DFT results

Crystal & Case & Functional & Remark & Number of unpaired electrons (q = +5) & Number of unpaired electrons (q = +4) & Number of unpaired electrons (q = +3) & Number of unpaired electrons (q = +2) & Number of unpaired electrons (q = +1) & Local magnetic moment on the Cu atom in charge state +4, within its PAW sphere [μ_B] \\
\hline
zeta-diniobium pentoxide & Cu_i & r2SCAN meta-GGA & the spin is unsure; a lower state may be missing & 0.0 & 1 & 2 & 1 & 0.0 & 0.40 \\